Task: estimate the transition-state theory on optB88-vdW//r2SCAN+rVV10 (no better than guessing on published processes) result for the initial uptake of tricarbonyl(cycloheptatriene)molybdenum after the inhibitor bis(dimethylamino)dimethylsilane (100 Pa; a layer with a one-molecule gap in each cell wherever it stays) on bare W(110) versus amorphous Si<sub>3</sub>N<sub>4</sub> with 4.3 NH<sub>2</sub> and 4.3 NH per nm² (precursor partial pressure 10 Pa) (remark: r2SCAN+rVV10 missed its lab check on sticking probabilities; first steps on ideal surfaces, not a film's selectivity; one patch of a glass that a learned potential made; the slab has a lower form; this approach missed its lab check on selectivity; uptake on W(110) may be too high).
Answer: log10 of the relative uptake rate on W(110) versus Si<sub>3</sub>N<sub>4</sub> at 150 °C 12.3, log10 of the relative uptake rate on W(110) versus Si<sub>3</sub>N<sub>4</sub> at 250 °C 11.0 and log10 of the relative uptake rate on W(110) versus Si<sub>3</sub>N<sub>4</sub> at 350 °C 10.1